Simulation summary

With r2SCAN, we obtain for H-doped SnO2 (P42/mnm, 3.12% of O sites substituted, 1.7×10²¹ cm⁻³) (periodically doped with neutral impurities, r2SCAN cell parameters from before doping) (remark: not checked against measurements) a change in the Fermi level's height above the CBM on including SOC (rigid bands of the undoped host filled with as many electrons) of -0.001 eV.

With r2SCAN, we obtain for C-doped InP (F-43m, 7.3×10²⁰ cm⁻³, 3.7% of P sites substituted) (ordered neutral dopants, lattice constants fixed at pristine r2SCAN+rVV10 values) (remark: not checked against measurements) a difference in Fermi level depth in the valence band (with SOC minus without, undoped host, rigid bands, equal hole count) of 0.027 eV.

Calculations on tellurium-doped P6₃mc GaN with 1.39% substitution on the nitrogen sublattice (6.1×10²⁰ dopant atoms/cm³) (periodically doped with neutral impurities, r2SCAN cell parameters from before doping) with r2SCAN (remark: not checked against measurements) yield a change in the Fermi level's height above the CBM on including SOC (rigid bands of the undoped host filled with as many electrons) of 0.000 eV.

Calculations on W-substituted beta-Ga2O3 (C2/m, Ga-site fraction 2.5%, dopant concentration 9.5×10²⁰ cm⁻³) (periodic array of neutral dopants, site beside 6 O, at the undoped r2SCAN lattice) with r2SCAN (remark: not checked against measurements; dopant states pin the Fermi level, so the carrier count is an estimate) yield a change in the Fermi level's height above the CBM on including SOC (rigid bands of the undoped host filled with as many electrons) of 0.000 eV.

With r2SCAN, we obtain for H-doped In2O3 (Ia-3, 4.17% of O sites substituted, 1.9×10²¹ cm⁻³) (periodically doped with neutral impurities, r2SCAN cell parameters from before doping) (remark: not checked against measurements) a change in the Fermi level's height above the CBM on including SOC (rigid bands of the undoped host filled with as many electrons) of -0.002 eV.

With r²SCAN on r²SCAN+rVV10 geometries, we obtain for 2H-MoS2 (P63/mmc) doped on the Mo site to Re/(Re + Mo) = 12.5% (2.3×10²¹ cm⁻³) (regular array of neutral impurities in a bulk layered crystal clamped at its undoped r2SCAN+rVV10 lattice) (remark: not checked against measurements) a change in the Fermi level's height above the CBM on including SOC (rigid bands of the undoped host filled with as many electrons) of 0.000 eV.

Calculations on P-doped SiGe (F-43m, 3.7×10²⁰ cm⁻³, 1.56% of Ge sites substituted) (neutral dopants arranged periodically in an ordered alloy, cell fixed to the undoped r2SCAN cell) with r2SCAN (remark: not checked against measurements) yield a change in the Fermi level's height above the CBM on including SOC (rigid bands of the undoped host filled with as many electrons) of 0.000 eV.

Calculations on InP (space group F-43m) doped with Sn to 1.2×10²¹ cm⁻³ (6.25% substitution of In) (ordered neutral dopants, lattice constants fixed at pristine r2SCAN+rVV10 values) with r2SCAN (remark: not checked against measurements) yield a change in the Fermi level's height above the CBM on including SOC (rigid bands of the undoped host filled with as many electrons) of -0.002 eV.

Calculations on crystalline silicon (Fd-3m) with 7.7×10²⁰ cm⁻³ of tellurium impurities occupying 1.56% of the lattice sites (periodically doped with neutral impurities, r2SCAN cell parameters from before doping) with r2SCAN (remark: not checked against measurements) yield a change in the Fermi level's height above the CBM on including SOC (rigid bands of the undoped host filled with as many electrons) of 0.000 eV.

Calculations on Tl-substituted Si (Fd-3m, dopant site fraction 3.12%, dopant density 1.5×10²¹ cm⁻³) (periodically doped with neutral impurities, r2SCAN cell parameters from before doping) with r2SCAN (remark: not checked against measurements) yield a difference in Fermi level depth in the valence band (with SOC minus without, undoped host, rigid bands, equal hole count) of 0.015 eV.

With r2SCAN, we obtain for InAs (F-43m) with Cd on 3.12% of the In sites (5.6×10²⁰ cm⁻³) (periodic array of neutral dopants, at the undoped r2SCAN+rVV10 lattice) (remark: not checked against measurements) a difference in Fermi level depth in the valence band (with SOC minus without, undoped host, rigid bands, equal hole count) of 0.095 eV.

Calculations on C2/m β-Ga2O3 with 8.33% Sn-for-Ga substitution (3.2×10²¹ dopants per cm³) (periodic array of neutral dopants, site beside 6 O, at the undoped r2SCAN lattice, site symmetry m) with r2SCAN (remark: not checked against measurements) yield a change in the Fermi level's height above the CBM on including SOC (rigid bands of the undoped host filled with as many electrons) of 0.000 eV.

With r2SCAN, we obtain for heavily Sb-doped Si3Ge (P-4m2) with 0.694% substitution on the Si sublattice (2.5×10²⁰ cm⁻³) (ordered alloy, periodic array of neutral dopants, site beside 2 Si and 2 Ge, at the undoped r2SCAN lattice, site symmetry mm2) (remark: not checked against measurements; another form is close in energy, and other methods may prefer it) a change in the Fermi level's height above the CBM on including SOC (rigid bands of the undoped host filled with as many electrons) of 0.000 eV.

Calculations on hydrogen-doped P6₃mc ZnO with 2.08% substitution on the oxygen sublattice (8.8×10²⁰ dopant atoms/cm³) (periodic dopant array, charge state q = 0, cell fixed to the undoped r2SCAN lattice, local symmetry 3m) with r2SCAN (remark: not checked against measurements; another form is close in energy, and other methods may prefer it) yield a change in the Fermi level's height above the CBM on including SOC (rigid bands of the undoped host filled with as many electrons) of 0.000 eV.

Calculations on Cl-doped SnO2 (P42/mnm, 2.08% of O sites substituted, 1.1×10²¹ cm⁻³) (periodic array of neutral dopants, at the undoped r2SCAN lattice, site symmetry mm2) with r2SCAN (remark: not checked against measurements; another form is close in energy, and other methods may prefer it) yield a change in the Fermi level's height above the CBM on including SOC (rigid bands of the undoped host filled with as many electrons) of -0.001 eV.

With r²SCAN on r²SCAN+rVV10 geometries, we obtain for 2H-MoTe2 (P63/mmc) doped on the Mo site to Ta/(Ta + Mo) = 12.5% (1.6×10²¹ cm⁻³) (regular array of neutral impurities in a bulk layered crystal clamped at its undoped r2SCAN+rVV10 lattice) (remark: not checked against measurements) a difference in Fermi level depth in the valence band (with SOC minus without, undoped host, rigid bands, equal hole count) of -0.008 eV.

With r2SCAN, we obtain for Cl-substituted beta-Ga2O3 (C2/m, O-site fraction 1.67%, dopant concentration 9.5×10²⁰ cm⁻³) (periodic array of neutral dopants, site beside 3 Ga (1 of them tetrahedral), at the undoped r2SCAN lattice) (remark: not checked against measurements) a change in the Fermi level's height above the CBM on including SOC (rigid bands of the undoped host filled with as many electrons) of 0.000 eV.

With r²SCAN on r²SCAN+rVV10 geometries, we obtain for 2H-MoSe2 (P63/mmc) with Re on 2% of the Mo sites (3.2×10²⁰ cm⁻³) (bulk layered crystal, periodic array of neutral dopants, at the undoped r2SCAN+rVV10 lattice) (remark: not checked against measurements) a change in the Fermi level's height above the CBM on including SOC (rigid bands of the undoped host filled with as many electrons) of 0.000 eV.

With r2SCAN, we obtain for GaAs (space group F-43m) doped with Si to 1.4×10²¹ cm⁻³ (6.25% substitution of Ga) (periodically doped with neutral impurities, r2SCAN cell parameters from before doping) (remark: not checked against measurements) a change in the Fermi level's height above the CBM on including SOC (rigid bands of the undoped host filled with as many electrons) of -0.001 eV.

Calculations on 2H-MoSe2 (P63/mmc) with Re on 12.5% of the Mo sites (2.0×10²¹ cm⁻³) (bulk layered crystal, periodic array of neutral dopants, at the undoped r2SCAN+rVV10 lattice) with r²SCAN on r²SCAN+rVV10 geometries (remark: not checked against measurements) yield a change in the Fermi level's height above the CBM on including SOC (rigid bands of the undoped host filled with as many electrons) of -0.002 eV.

With r2SCAN, we obtain for crystalline germanium (Fd-3m) with 6.8×10²⁰ cm⁻³ of aluminum impurities occupying 1.56% of the lattice sites (periodic array of neutral dopants, at the undoped r2SCAN lattice, conduction band edge taken at L) (remark: not checked against measurements) a difference in Fermi level depth in the valence band (with SOC minus without, undoped host, rigid bands, equal hole count) of 0.091 eV.

Calculations on gallium-doped P6₃mc ZnO with 2.08% substitution on the zinc sublattice (8.8×10²⁰ dopant atoms/cm³) (periodically doped with neutral impurities, r2SCAN cell parameters from before doping) with r2SCAN (remark: not checked against measurements) yield a change in the Fermi level's height above the CBM on including SOC (rigid bands of the undoped host filled with as many electrons) of 0.000 eV.

With r2SCAN, we obtain for SiGe (F-43m) with Bi on 3.12% of the Ge sites (7.3×10²⁰ cm⁻³) (ordered alloy, periodic array of neutral dopants, at the undoped r2SCAN lattice) (remark: not checked against measurements) a change in the Fermi level's height above the CBM on including SOC (rigid bands of the undoped host filled with as many electrons) of 0.000 eV.

With r2SCAN, we obtain for Zn-site-doped ZnO (P63mc, [Hf]/([Hf]+[Zn]) = 6.25%, N_Hf = 2.6×10²¹ cm⁻³) (periodically doped with neutral impurities, r2SCAN cell parameters from before doping) (remark: not checked against measurements) a change in the Fermi level's height above the CBM on including SOC (rigid bands of the undoped host filled with as many electrons) of 0.001 eV.